crystal; symmetry; system; method; result
Mg2Pd2Al; Immm, #71; +1.5% [001] uniaxial strain; hybrid DFT (HSE06); volume 17.6 Å³ per atom
Heusler ScCo2Sn; -; under biaxial strain of +3% in the (001) plane, other dimensions fixed; DFT (r2SCAN); "mean distance to the nearest neighbour 2.729 Å; shortest distance from Sc to its first shell of neighbours 2.729 Å; longest distance from Sc to its first shell of neighbours 2.729 Å"